Calculated properties

MgAu2SiSe4 (Pmn21, No. 31)
functional: SOGGA11
remark: doubtful: it includes the strain energy of another functional's geometry
ΔE_f: -0.34 eV per atom

BeTe (P42/mnm, No. 136), -1% strain applied along the [110] axis
functional: r2SCAN+D4
atomic volume: 23.4 A^3/atom